## decomposition of adsorbed SiHOH to adsorbed OH and adsorbed SiH on the Mo(321) surface
RPBE//rev-vdW-DF2 results
remark: further bonds break past the saddle
E_a from the adsorbed reactant: 0.32 eV

## the reaction Rh(CH3)(PF3)2* → Rh(PF3)2* + CH3* on Rh(111)
optB88-vdW//rev-vdW-DF2 results
remark: the same calculation in rev-vdW-DF2 missed its lab check; DFT didn't follow the whole path
E_a from the adsorbed reactant: 0.23 eV